Crystal  Space group  Functional  Result
Zr6RuTe2  P-62m, no. 189  PBEsol with spin–orbit coupling  superconducting gap Δ 0.28 meV; relative variation of the superconducting energy gap Δ 40 %; London length λL 72 nm; coherence length 170 nm; renormalized Sommerfeld coefficient γ0(1 + λep) 25 mJ/(K² mol of formula units); DOS at EF summed over both spin channels 0.76 per eV per atom
Nb3Ge2  P4/mbm, no. 127  DFT (r2SCAN)  superconducting gap Δ 1.4 meV; relative variation of the superconducting energy gap Δ 41 %; London length λL 73 nm; coherence length 30 nm; renormalized Sommerfeld coefficient γ0(1 + λep) 15 mJ/(K² mol of formula units); DOS at EF summed over both spin channels 0.66 per eV per atom
ThPd2Si2  I4/mmm  DFT (r2SCAN)  superconducting gap Δ 0.042 meV; London length λL 47 nm; coherence length 2200 nm; renormalized Sommerfeld coefficient γ0(1 + λep) 7.0 mJ/(K² mol of formula units); DOS at EF summed over both spin channels 0.43 per eV per atom; ωp 4.9 eV
LaMg2Pd  Cmcm, no. 63  DFT (r2SCAN)  superconducting gap Δ 0.029 meV; London length λL 73 nm; coherence length 2100 nm; renormalized Sommerfeld coefficient γ0(1 + λep) 7.6 mJ/(K² mol of formula units); DOS at EF summed over both spin channels 0.57 per eV per atom; ωp 3.2 eV
Nb2Te  P4/nmm, no. 129  DFT (r2SCAN)  superconducting gap Δ 1.6 meV; relative variation of the superconducting energy gap Δ 53 %; London length λL 120 nm; coherence length 14 nm; renormalized Sommerfeld coefficient γ0(1 + λep) 14 mJ/(K² mol of formula units); DOS at EF summed over both spin channels 0.93 per eV per atom
TiNb5C4  C2/m, no. 12  DFT (r2SCAN)  superconducting gap Δ 0.022 meV; London length λL 75 nm; coherence length 2500 nm; renormalized Sommerfeld coefficient γ0(1 + λep) 12 mJ/(K² mol of formula units); DOS at EF summed over both spin channels 0.37 per eV per atom; ωp 3.1 eV
Sr2Ir  Fm-3m, no. 225  DFT (r2SCAN)  superconducting gap Δ 0.047 meV; London length λL 70 nm; coherence length 1100 nm; renormalized Sommerfeld coefficient γ0(1 + λep) 11 mJ/(K² mol of formula units); DOS at EF summed over both spin channels 1.04 per eV per atom; ωp 3.4 eV
YNi2GaSi  P4/nmm, no. 129  DFT (r2SCAN)  superconducting gap Δ 0.074 meV; London length λL 49 nm; coherence length 960 nm; renormalized Sommerfeld coefficient γ0(1 + λep) 9.8 mJ/(K² mol of formula units); DOS at EF summed over both spin channels 0.58 per eV per atom; ωp 4.8 eV